First-principles data

Eu2Zn2P3 (C2/m)
functional: PBE
mass density: 6.03 g/cm³
E$_{compound}$ − E$_{competing}$ phases: -3 meV atom⁻¹
E$_{coh}$: 3.24 eV per atom
N(E$_{F}$): 0.24 per eV per atom